First-principles data

- Er2Ni12As7 [P-6, no. 174]: DFT (r2SCAN) free-carrier plasma frequency 1.94 eV, square root of the mean-square Fermi velocity 1.91 ×10⁵ m/s, resistivity–mean free path product (ρλ) 27.8 ×10⁻¹⁶ Ω m², minimum unscreened plasma frequency 1.28 eV, maximum plasma frequency 2.84 eV, best-axis ρλ 14.5 ×10⁻¹⁶ Ω m²
- Cu3Au2Ga [Cmmm, no. 65]: DFT (r2SCAN) free-carrier plasma frequency 7.59 eV, square root of the mean-square Fermi velocity 10.4 ×10⁵ m/s, resistivity–mean free path product (ρλ) 9.06 ×10⁻¹⁶ Ω m², minimum unscreened plasma frequency 7.39 eV, maximum plasma frequency 7.82 eV, best-axis ρλ 8.42 ×10⁻¹⁶ Ω m²